DFT results

Task: estimate the r2SCAN meta-GGA result for Y2RuIr3Ga4 intermetallic (space group No. 115).
Answer: g(EF) 0.44 per eV per atom

Q: What does r2SCAN meta-GGA give for the titanium iron silicide Ti4FeSi (space group No. 124)?
A: The mean Ti Bader volume is 13.3 Å3, the mean Fe Bader volume is 18.9 Å3 and the mean Si Bader volume is 20.4 Å3.